At the SCAN level, B2 MnPd (No. 221) (remark: not the ground state) shows a total magnetic moment per atom of 2.27 μB/atom.
At the r²SCAN level, Cu<sub>2</sub>MoBr<sub>6</sub> (copper molybdenum bromide) (No. 148) ((0001) biaxial strain, ε = +1.2%) shows a total magnetic moment per atom of 0.22 μB/atom.